Zr$_3$Mg$_2$O$_8$ [P6$_3$mc, hexagonal] / r2SCANh / volume 12 Å3/atom
TaCrO$_4$ [I4$_1$md, tetragonal] / hybrid DFT (HSE06) / highest Γ-point phonon frequency without LO–TO splitting (HSE06) 873 cm^-1 / HSE06 Raman efficiency of the most intense line above 50 cm⁻¹ 139.3 10⁻⁹ per cm and steradian / sum of HSE06 scattering efficiencies of all Raman peaks above 50 cm⁻¹ excluding longitudinal optical phonons 680.7 10⁻⁹ per cm and steradian / area of the dominant Raman line normalised to that of the whole spectrum, from the HSE06 hybrid functional 20 %
L12 NiFe$_3$ [Pm-3m, cubic], double counting: fixed, bands: r2scan, kelvin: 600 / r2SCAN+DMFT at 600 K with a fixed double counting, paramagnetic, with an assumed rate for phonons / ρ$_{DMFT}$(600 K) 62.7 uOhm cm
CdGeN$_2$ (120) surface [Pna2$_1$, orthorhombic] / DFT (r2SCAN) / surface energy per unit area 1.6 J m-2
Ga$_2$CuAsSe$_2$ [I-4m2, tetragonal], temperature: 300 / hybrid DFT (HSE06) / lattice thermal conductivity along the most conductive direction at 300 K from the Boltzmann transport equation with HSE06 9.79 W/m·K / isotopically pure mean κ$_L$ at 300 K (HSE06, BTE) 8.71 W/m·K / 4ph share of the total scattering rate of heat-carrying phonons at 300 K (HSE06 phonon BTE) 13.2 % / phonon mean-free-path at a normalised accumulated thermal conductivity of 0.5 at 300 K (Peierls–Boltzmann equation, HSE06) 122.7 nm / HSE06 lattice thermal conductivity in the a direction at 300 K from the phonon BTE 9.79 W/m·K / κ$_{ph}$,b (300 K, HSE06 BTE) 9.79 W/m·K
AgCu2PS4 [I-42m], (112) surface / DFT (r2SCAN) / surface energy per unit area 0.4 J m-2
Ga$_2$Sr$_3$As$_4$ [C2/c, monoclinic] / r2SCANh / optical permittivity ε$_{opt}$ 8.66 / minimum optical phonon frequency at q = 0 54 cm^-1 / highest Γ-point phonon frequency including LO–TO splitting 257 cm^-1
TaPbF$_7$ [P2$_1$/m, monoclinic] / r2SCAN0 / calculated direct gap E$_g$^dir 8.11 eV / mass per unit volume 7.18 g cm⁻³ / signed distance to the hull of all other phases (positive above) -100 meV/atom
InCdAsS [Pmn2$_1$, orthorhombic] / DFT (r2SCAN) / volume 27 Å3/atom
In2BiTe [R-3m] / r2SCAN+rVV10 / G-modulus 21 GPa / tensile modulus 55 GPa
GaNi$_2$Y$_4$Ge$_4$ (100) surface [C2/m, monoclinic], spin-unpolarized / DFT (r2SCAN) / E$_{vac}$ − E$_F$ 4.2 eV
L21 GaMnCo$_2$ / DFT (r2SCAN) / K$_0$ 194 GPa